| crystal | system | functional | remark | ground-state IAO charge of Si [e] |
|---|---|---|---|---|
| Si(001) with an overlayer of SiO2 (model 4) | Si atom (bonded to 4 O at 1.58 to 1.83 Å; 0.0 Å from the defect's centre; 4.3 Å into the amorphous SiO2 from the interface) at a Si dangling bond (backed by three O) (charge +1; 4.3 Å into the amorphous SiO2 from the interface) in a stack | HSE06 | one small model of the interface | 1.85 |
| all-amorphous HfO2-on-SiO2 stack | Si atom (bonded to 4 O at 1.61 to 1.65 Å; 2.8 Å from the defect's centre; 1.8 Å into the amorphous SiO2 from the interface) at interstitial H (charge -1; 2.3 Å into the amorphous SiO2 from the interface) in a stack | HSE06 | one small model of the interface | 1.78 |